{"formula": "orthorhombic Rb₂P₃", "sg": "No. 70", "xc": "r2SCAN+rVV10 shifted to the HSE06 gap", "refractive index at 589 nm for light polarized along a": 4.01, "index of refraction along b at a wavelength of 589 nm": 4.47, "n_c(589 nm)": 2.23}
{"formula": "hexagonal Rb₅AgP₂", "sg": "No. 194", "xc": "r2SCAN+rVV10 shifted to the HSE06 gap", "real part of the refractive index at 589 nm with the electric field perpendicular to c": 2.72, "n_c(589 nm)": 3.66}
{"formula": "monoclinic MnSb₂N₄H₈S₄", "sg": "No. 15", "xc": "r2SCAN+rVV10 shifted to the HSE06 gap", "n(589 nm) at 24° from c": 2.37, "index of refraction along b at a wavelength of 589 nm": 2.48, "real part of the refractive index at 589 nm with the electric field 27° off the a axis": 2.71}
{"formula": "triclinic C₁₂H₈N₄O₉", "sg": "No. 2", "xc": "r2SCAN+rVV10 shifted to the HSE06 gap", "refractive index at 589 nm for light polarized at 43° to b": 1.70, "real part of the refractive index at 589 nm with the electric field 39° off the a axis": 1.97, "n(589 nm) at 37° from c": 2.23}
{"formula": "triclinic C₁₀H₈ClCuN₂S", "sg": "No. 2", "xc": "r2SCAN+rVV10 shifted to the HSE06 gap", "refractive index at 589 nm for light polarized at 37° to b": 1.90, "real part of the refractive index at 589 nm with the electric field 53° off the a axis": 2.17, "n(589 nm) at 33° from c": 2.38}
{"formula": "trigonal KNpVBr₆", "sg": "No. 163", "xc": "r2SCAN+U+rVV10 shifted to the HSE06 gap", "real part of the refractive index at 589 nm with the electric field perpendicular to c": 1.81, "n_c(589 nm)": 1.76}
{"formula": "orthorhombic Ba₄PoSe₃", "sg": "No. 47", "xc": "r2SCAN+rVV10 shifted to the HSE06 gap", "refractive index at 589 nm for light polarized along a": 2.48, "index of refraction along b at a wavelength of 589 nm": 2.45, "n_c(589 nm)": 2.46}
{"formula": "orthorhombic NiVO(PO₄)₂", "sg": "No. 62", "xc": "r2SCAN+U shifted to the HSE06 gap", "refractive index at 589 nm for light polarized along a": 2.57, "index of refraction along b at a wavelength of 589 nm": 2.19, "n_c(589 nm)": 2.02}
{"formula": "tetragonal Na₄US₅", "sg": "No. 87", "xc": "r2SCAN shifted to the HSE06 gap", "real part of the refractive index at 589 nm with the electric field perpendicular to c": 2.74, "n_c(589 nm)": 3.06}
{"formula": "SrPdWO6", "sg": "P312", "xc": "r2SCAN shifted to the HSE06 gap", "real part of the refractive index at 589 nm with the electric field perpendicular to c": 2.48, "n_c(589 nm)": 2.16}
{"formula": "trigonal CePdF₆", "sg": "No. 163", "xc": "r2SCAN shifted to the HSE06 gap", "real part of the refractive index at 589 nm with the electric field perpendicular to c": 1.81, "n_c(589 nm)": 1.93}
{"formula": "monoclinic Rb₅NpO₆", "sg": "No. 12", "xc": "r2SCAN shifted to the HSE06 gap + SOC", "real part of the refractive index at 589 nm with the electric field 6° off the a axis": 1.83, "index of refraction along b at a wavelength of 589 nm": 1.83, "refractive index at 589 nm nearly normal to the ab plane": 1.84}
{"formula": "rhombohedral Rb₃CeBi₃S₈", "sg": "No. 166", "xc": "r2SCAN+rVV10 shifted to the HSE06 gap", "real part of the refractive index at 589 nm with the electric field perpendicular to c": 2.79, "n_c(589 nm)": 2.42}
{"formula": "tetragonal Cs₂BaSnO₄", "sg": "No. 82", "xc": "r2SCAN+rVV10 shifted to the HSE06 gap", "real part of the refractive index at 589 nm with the electric field perpendicular to c": 1.82, "n_c(589 nm)": 1.78}
{"formula": "monoclinic Ba₂AcUO₆", "sg": "No. 14", "xc": "r2SCAN+U shifted to the HSE06 gap", "refractive index at 589 nm nearly normal to the ab plane": 1.99, "index of refraction along b at a wavelength of 589 nm": 2.00, "real part of the refractive index at 589 nm with the electric field 4° off the a axis": 2.01}
{"formula": "triclinic C₈H₂₄AlGe₂P", "sg": "No. 2", "xc": "r2SCAN+rVV10 shifted to the HSE06 gap", "refractive index at 589 nm for light polarized at 32° to b": 1.71, "real part of the refractive index at 589 nm with the electric field 23° off the a axis": 1.74, "n(589 nm) at 45° from c": 1.75}